Calculations on the reaction MoH2Cp2* + H* → MoH2(Cp)* + CpH* on Si-terminated Mo5Si3(110) with rev-vdW-DF2 (remark: this method missed its lab check; the path may rise further; only an estimate, as no saddle converged) yield an energy barrier measured from the isolated adsorbed reactants of 1.45 eV.
Calculations on a surface Zr atom (bonded to 6 O, and to Br of the adsorbate; 1.3 Å below the adsorbate-free surface's top heavy atom; one of 3 alike) beside reacted SiBr4 (split into Br3Si (on O and Zr) and Br (on Zr)) on pristine (-111) facet of m-ZrO2 (at a coverage of 0.75/nm²) with r2SCAN+rVV10 (remark: other products may be lower) yield a shortest Zr–O bond length of 2.08 angstrom, a longest Zr–O bond of 2.23 angstrom and a bond length between surface Zr and adsorbate Br of 2.74 angstrom.